Formula & Space group & Theory & Remark & Energy of formation [eV/atom] \\
\hline
tetragonal K2LaReN4 & I-4 & PET-OMat-S (machine-learned potential) & doubtful: it relaxed to a cell whose proportions differ from the given one's by over 8% & -0.67 \\